According to r2SCAN, from the optical spectrum, vanadium aluminum carbide MAX phase has a conduction-electron plasma energy of 4.07 eV. According to DD-RSH-CAM with spin-orbit coupling, trigonal AlGeSe3 in P-31m, no. 162 has a calculated Eg of 2.30 eV.